With HSE06, we obtain for Zr-site Ir in m-zirconium oxide (+2 charge state, S = 3/2, symmetry close to C1) a total spin population on the Ir atoms of 1.63 electrons, a total spin population on the O atoms of 1.35 electrons and a total spin population on the Zr atoms of 0.02 electrons.
With PBEsol on HSE06 geometries, we obtain for Si-site Ir in β-trisilicon tetranitride (charge q = -1, electron spin 1, symmetry ≈ Cs) (remark: the ground state is unsure) a total spin population on the Ir atoms of 1.07 electrons, a total spin population on the N atoms of 0.75 electrons and a total spin population on the Si atoms of 0.17 electrons.